First-principles data

Ag$_2$Al$_3$ (#164)
functional: PBE+D3(BJ)
calculated E$_g$: 0.00 eV

ordered Ge$_{1.5}$Si$_{1.5}$N$_4$ (#6)
functional: DFT (PBEsol)
lattice constant a: 7.844 angstrom
length of lattice vector b: 3.006 angstrom
unit-cell edge length c: 7.872 angstrom
crystal density: 4.264 g/cc
mean nearest-neighbour (NN) spacing: 1.769 angstrom
∠(a, c) of the conventional cell: 119.6 °

I$_2$V (#164)
functional: DFT (PBEsol)
net magnetic moment μ: 1.00 μB/atom

ordered Al$_{0.25}$In$_{0.25}$Ga$_{0.5}$P$_{0.75}$As$_{0.25}$ (#44)
functional: PET-OMat-S (machine-learned potential)
atomic volume: 22.9 A^3/atom

Ag2PbAsI (P3m1)
functional: DFT (PBEsol)
remark: doubtful
average ε$_∞$: 18.60
zero-frequency electronic refractive index (directional average): 4.313

NbNiSi (#216)
functional: DFT (r2SCAN)
lowest q = 0 optical phonon frequency ν$_{opt}$ (minus sign if imaginary): 257.1 cm⁻¹

B$_6$Ni$_{20}$Zr$_3$ (#225)
functional: DFT (PBE)
formation energy per atom: -0.43 eV/atom

GeSe (#216)
functional: DFT (PBE)
DOS within ~0.2 eV of E$_F$: 0.184 states/eV per atom
mean Fermi velocity ⟨v$_F$⟩: 3.532 10⁵ m/s

Hf$_3$N$_8$Si$_3$ (#6)
functional: DFT (PBE)
remark: doubtful
harmonic mean of the directional hole effective masses: 1.823 m_0

AlGa$_2$P$_3$ (#156), at the lattice parameters of Ga$_2$AlAs$_3$
functional: GLLB-SC
CBM effective mass: 0.12 m_0

MoNbN2 (P-6m2)
functional: MACE-MPA-0 (machine-learned potential)
compression modulus: 331 GPa

K$_4$O$_6$SbTa (#143)
functional: DFT (PBE)
remark: doubtful
CBM effective mass: 1.68 m_0

ordered PtSi$_{0.5}$Ge$_{1.5}$ (#8)
functional: revPBE
remark: doubtful: it includes the strain energy of another functional's geometry
formation energy per atom: -0.01 eV/atom

BaSrHfRuO6 (F-43m)
functional: MACE-MPA-0 (machine-learned potential)
formation energy per atom: -2.72 eV/atom

ordered PdGe$_{0.5}$Si$_{0.5}$ (#31), [010] axis strained by +3%, remaining dimensions unchanged
functional: DFT (PBE)
DOS within ~0.2 eV of E$_F$: 0.261 states/eV per atom
elastic strain energy: 7.658 meV/atom
uniaxial normal stress (compression negative): 5.225 GPa

Au$_2$BiCoIn (#156), at the lattice parameters of CoAu$_2$InSb
functional: DFT (PBE)
net magnetic moment μ: 0.34 μB/atom

CsSb4F13 (I-4)
functional: DFT (r2SCAN)
harmonic mean of the directional hole effective masses: 6.710 m_0

FeNi$_2$O$_6$Sb (#146), (0001) biaxial strain, ε = -1%
functional: DFT (PBE)
largest local magnetic moment (spin contribution): 1.507 μ_B
elastic strain energy: 2.200 meV/atom
half-trace of the in-plane stress tensor (compression negative): -3.169 GPa

BeInN (#14)
functional: PET-MAD-S 1.6 (machine-learned potential)
remark: without LO-TO splitting
highest optical phonon frequency at Γ: 1066 cm⁻¹

O$_6$PbSrTi$_2$ (#121)
functional: DFT (PBEsol)
remark: doubtful: it includes the strain energy of another functional's geometry
formation energy per atom: -2.79 eV/atom

BaHfO$_6$SnSr (#47)
functional: DFT (LDA)
calculated minimum vertical band gap: 3.356 eV

AlCuRu$_2$ (#31), (001) biaxial strain, ε = +3%
functional: DFT (PBEsol)
largest Cu–ligand distance in the first coordination shell: 2.749 angstrom
strain component in the direction normal to (001): -2.491 %

InGa3As4 (P-4m2)
functional: GFN1-xTB (tight binding)
isotropic shear modulus μ (Hill approximation): 23.43 GPa
E$_{VRH}$: 62.23 GPa
C11: 97.59 GPa
C12: 34.91 GPa
C13: 48.69 GPa
C33: 83.74 GPa

As$_3$BGa$_2$ (#156), (0001) biaxial strain, ε = +2%
functional: DFT (PBEsol)
atomic volume: 20.2 A^3/atom